{"compound": "Al/α-Ga2O3(0001) interface", "method": "r2SCAN meta-GGA", "interfacial energy [J/m^2]": -5.50}
{"compound": "ZrNi2Ga/3C-SiC(100) interface", "method": "r2SCAN meta-GGA", "interfacial energy [J/m^2]": 1.09}
{"compound": "CdZnTe2(100) [P-4m2] [zincblende (110)] grown on InGaP2(112) [P-4m2] [zincblende (110)]", "method": "r²SCAN+rVV10 with HSE06 band edges", "valence band offset of CdZnTe2 with respect to InGaP2 [eV]": -0.30, "conduction band offset of CdZnTe2 with respect to InGaP2 [eV]": -0.55}
{"compound": "largely disordered AlNi/a-Al2O3, interfacial oxygen 7 nm⁻²", "method": "r2SCAN meta-GGA", "remark": "a learned potential made the glass", "work function of the metal surface exposed by separating the interface [eV]": 4.953}
{"compound": "PdSi on AlN(0001)", "method": "r²SCAN with HSE06 band edges", "remark": "this method failed its lab check", "n-type barrier height [eV]": 2.96, "p-type barrier height [eV]": 2.65}
{"compound": "PaN(100) [Fm-3m] deposited on SiO2(001) [P41212]", "method": "r²SCAN+rVV10 with HSE06 band edges", "remark": "this method failed a lab check: a barrier's change between two metals on one substrate", "n-type barrier height [eV]": 2.56, "p-type barrier height [eV]": 5.00}
{"compound": "ZrO2(101) [P42/nmc]/Ag2GeS3(100) [Cmc21] stack", "method": "r²SCAN+rVV10", "ideal work of separation (W_sep) [J/m^2]": 0.40, "shortest interatomic distance across the interface [Å]": 2.42, "interface dipole [eV]": 0.39}
{"compound": "Na2S(110) [Fm-3m]/LaAlO3(110) [Pm-3m] stack", "method": "r²SCAN+rVV10", "ideal work of separation (W_sep) [J/m^2]": 0.65, "shortest interatomic distance across the interface [Å]": 2.28, "interface dipole [eV]": -0.46}
{"compound": "HfZrO4(101) [P-1]/TiAl(001) [P4/mmm] stack, which rearranged", "method": "r²SCAN+rVV10", "remark": "an idealized interface; this method failed its lab check", "reciprocal of the relaxed-ion interface capacitance per unit area [m²/F]": -0.5, "static EOT adder with relaxed ions [Å]": -0.2}
{"compound": "Al-ended Ti3AlC2(0001) covered by Ti(0001)", "method": "r²SCAN+rVV10", "remark": "this method failed its lab check", "separation work [J/m^2]": 3.66, "work of adhesion (lesser of the work of separation and twice the metal surface energy) [J/m^2]": 3.66}
{"compound": "Hf5Ga3/InGaP2(001) interface", "method": "r²SCAN with HSE06 band edges", "remark": "this method failed its lab check", "n-type barrier height [eV]": 0.69, "p-type barrier height [eV]": 1.04}
{"compound": "BaF2(110) covered by Ru(0001)", "method": "r²SCAN+rVV10", "remark": "this method failed a lab check: a work of adhesion's change between two substrates", "separation work [J/m^2]": 0.49, "work of adhesion (lesser of the work of separation and twice the metal surface energy) [J/m^2]": 0.49, "contact angle [°]": 148}
{"compound": "ML HfSe2/Cu(111) interface", "method": "r²SCAN+rVV10 with HSE06 band edges", "remark": "this method failed a lab check: a barrier's change between two contacts, against spectra", "n-type barrier height [eV]": 0.171, "p-type barrier height [eV]": 0.965}
{"compound": "Sc2Sb/InP(110) interface", "method": "r²SCAN with HSE06 band edges", "remark": "this method failed its lab check", "n-type barrier height [eV]": 0.14, "p-type barrier height [eV]": 1.20}
{"compound": "Y/ZnTe(001) interface", "method": "r²SCAN with HSE06 band edges", "remark": "this method failed a lab check: a barrier's change between two contacts on one III–V crystal; this method failed a lab check: a barrier's change between two nitrides or other such compounds on Si or Ge", "n-type barrier height [eV]": 0.71, "p-type barrier height [eV]": 1.25}
{"compound": "AlGaAs (Al content 93.75%)/SiGe (Ge content 87.5%) heterojunction, coherently strained to (110)-oriented GaAs", "method": "HSE06 + SOC", "remark": "this method failed a lab check: barrier for electrons", "conduction band offset of Si0.125Ge0.875 with respect to Al0.9375Ga0.0625As [eV]": -0.069}
{"compound": "Fddd RuAl2(101) on Pbcm TlF(100)", "method": "r²SCAN+rVV10 with HSE06 band edges", "valence band offset of RuAl2 with respect to TlF [eV]": 2.75, "conduction band offset of RuAl2 with respect to TlF [eV]": -0.15}
{"compound": "Pnma ZrPtGe(001) on Fm-3m CdO(100)", "method": "r²SCAN+rVV10 with HSE06 band edges", "remark": "this method failed a lab check: a barrier's change between two metals on one substrate", "n-type barrier height [eV]": -1.27, "p-type barrier height [eV]": 2.15}
{"compound": "Ni2B/AlSb(001) interface", "method": "r2SCAN meta-GGA", "interfacial energy [J/m^2]": 0.81}
{"compound": "PtSSe/HfNI vdW heterojunction", "method": "r²SCAN+rVV10 with HSE06 band edges", "remark": "this method failed a lab check: barrier for holes", "valence band offset of HfNI with respect to PtSSe [eV]": 0.719}
{"compound": "Mo0.75W0.25Te2/MoSTe vdW heterojunction", "method": "r²SCAN+rVV10 with HSE06 band edges", "remark": "this method failed a lab check: barrier for holes", "valence band offset of MoSTe with respect to Mo0.75W0.25Te2 [eV]": 0.219}
{"compound": "Ta-ended ε-TaN-type TaN(0001) covered by Cu(111)", "method": "r²SCAN+rVV10", "separation work [J/m^2]": 4.74, "work of adhesion (lesser of the work of separation and twice the metal surface energy) [J/m^2]": 3.71, "contact angle [°]": 0, "equilibrium interface separation deq [Å]": 1.94}
{"compound": "Pt in the Al matrix (T = 500 K)", "method": "r2SCAN meta-GGA", "Gibbs free energy of grain boundary segregation [eV]": -0.591, "segregation energy at the most favourable site [eV]": -0.788, "volume change per solute atom [Å^3]": -4.757}
{"compound": "crystalline HfYN2/a-HfO2, interfacial oxygen 4.5 nm⁻²", "method": "r2SCAN meta-GGA", "remark": "a learned potential made the glass", "work function of the metal surface exposed by separating the interface [eV]": 4.642}
{"compound": "I-42m Cu2ZnSiTe4(001) on Cmcm SnSe(010)", "method": "r²SCAN+rVV10 with HSE06 band edges", "valence band offset of Cu2ZnSiTe4 with respect to SnSe [eV]": 0.00, "conduction band offset of Cu2ZnSiTe4 with respect to SnSe [eV]": 0.39}
{"compound": "crystalline Zr3AlC4/a-ZrO2", "method": "r2SCAN meta-GGA", "remark": "a learned potential made the glass; this method failed its lab check", "effective work function (EWF) [eV]": 3.479}
{"compound": "In0.6875Al0.3125As/Al0.3125Ga0.6875As0.6875Sb0.3125 on InP(001)", "method": "HSE06 + SOC", "conduction band offset of Al0.3125Ga0.6875As0.6875Sb0.3125 with respect to In0.6875Al0.3125As [eV]": 0.359, "valence band offset of In0.6875Al0.3125As with respect to Al0.3125Ga0.6875As0.6875Sb0.3125 [eV]": -0.300, "calculated Eg(In0.6875Al0.3125As) [eV]": 1.003, "calculated Eg(Al0.3125Ga0.6875As0.6875Sb0.3125) [eV]": 1.062}
{"compound": "Pm-3m BaZrO3(100) on P63/mmc InGaO3(11-20)", "method": "r²SCAN+rVV10 with HSE06 band edges", "valence band offset of BaZrO3 with respect to InGaO3 [eV]": -0.42, "conduction band offset of BaZrO3 with respect to InGaO3 [eV]": 0.96}
{"compound": "Hf2Cu on GaN(0001)", "method": "r²SCAN with HSE06 band edges", "remark": "this method failed its lab check", "n-type barrier height [eV]": 1.71, "p-type barrier height [eV]": 1.45}
{"compound": "PdCoO2(0001) [R-3m]/SrPd2(111) [Fd-3m] stack", "method": "r²SCAN+rVV10", "ideal work of separation (W_sep) [J/m^2]": 3.43, "shortest interatomic distance across the interface [Å]": 2.07, "work function difference (PdCoO2 minus SrPd2) [eV]": 4.99}
{"compound": "CuGaSe2(101) [I-42d]/Ag3PS4(010) [Pmn21] stack", "method": "r²SCAN+rVV10", "ideal work of separation (W_sep) [J/m^2]": 0.36, "shortest interatomic distance across the interface [Å]": 2.14, "interface dipole [eV]": -0.08}
{"compound": "BN(110) [F-43m]/ScAlO3(001) [Pnma] stack", "method": "r²SCAN+rVV10", "ideal work of separation (W_sep) [J/m^2]": 1.79, "shortest interatomic distance across the interface [Å]": 1.50, "interface dipole [eV]": 1.35}